amorphous InGaZnO4 of low density (5.53 g/cm³), Zn atom (bonded to 4 O; 3.84 Å from the defect) at an O vacancy (charge 0; the missing O was bonded to 2 Ga and 3 Zn; nearest metals Zn at 1.7 Å, Ga at 1.7 Å, Ga at 2.3 Å, Zn at 2.4 Å and Zn at 2.5 Å) | r²SCAN (remark: such values missed their lab check; a learned potential made the glass; the sign means little, as η is near 1) | electric quadrupole interaction constant C_Q(⁶⁷Zn): 16.7 MHz | electric-field-gradient (EFG) asymmetry η: 0.95
O₃ adsorbed on amorphous SiO₂ with 2.1 OSiMe3 and 2.1 OH per nm², molecularly adsorbed at 0.69 per nm² | HSE06-D3//r2SCAN+rVV10 (remark: not checked against measurements; one small patch, and a learned potential made the glass; the surface is metastable, as it has a lower form; at best metastable, as a reacted form is lower in r2SCAN+rVV10) | adsorption energy (negative if bound): -0.17 eV